Task: estimate the r2SCAN+rVV10 + spin-orbit coupling result for Sn_Si in free-standing monolayer MoSi2N4 (remark: such values missed their lab check).
Answer: (0/-1) thermodynamic transition level above the valence band edge 0.73 eV, (0/-1) thermodynamic transition level below the conduction band edge 1.17 eV and Fermi-level position of the 0/-1 charge-state transition, with the vacuum level as zero -4.74 eV

Task: estimate the HSE06 result for an extra H atom on the surface of free-standing pentagonal monolayer PdS2 (remark: such values missed their lab check).
Answer: (+1/0) thermodynamic transition level above the valence band edge 0.93 eV, (+1/0) thermodynamic transition level below the conduction band edge 1.26 eV, Fermi-level position of the +1/0 charge-state transition, with the vacuum level as zero -5.27 eV, (0/-1) thermodynamic transition level above the valence band edge 1.47 eV, (0/-1) thermodynamic transition level below the conduction band edge 0.72 eV and Fermi-level position of the 0/-1 charge-state transition, with the vacuum level as zero -4.73 eV

Task: estimate the DD-r2SCAN result for the C–vacancy complex (CO–VO) in monoclinic zirconia (P21/c) (lowest-energy configuration for each charge state) (remark: not checked against measurements).
Answer: (0/-1) thermodynamic transition level above the valence band edge 4.75 eV, shift per unit pressure of the (0/-1) defect level measured from the valence band edge, ET − EV 7 meV/GPa and pressure coefficient of the depth of the (0/-1) charge transition level below the conduction band edge -5 meV/GPa

Task: estimate the HISS result for substitutional Ca on the Si site (CaSi) in 4H-silicon carbide (Si(k) site, total magnetization 1 μ_B (q = -1) and 0 μ_B (q = -2)) (remark: this method missed its lab check).
Answer: (-1/-2) thermodynamic transition level above the valence band edge 1.87 eV and (-1/-2) thermodynamic transition level below the conduction band edge 1.81 eV